First-principles data

Crystal  Space group  Case  Functional  Result
Cs2NaVCl6  Fm-3m  -  DFT-LDA  DOS within ~0.4 eV of EF 0.411 states/eV per atom; spin polarization ratio near the Fermi energy 100 %; largest atomic spin magnetic moment 1.696 Bohr magnetons
Ta5Nb5C2N3  P3m1  point defect Ge_C (site 1 of 2), 16.7% Ge doping  HSE06 hybrid DFT  DOS within ~0.4 eV of EF 0.321 states/eV per atom
V8CdIr7  I4mm  middle pair  TM  DOS within ~0.4 eV of EF 0.944 states/eV per atom
Hf4Zr3CN6  Cm  -  BEEF-vdW  DOS within ~0.4 eV of EF 0.309 states/eV per atom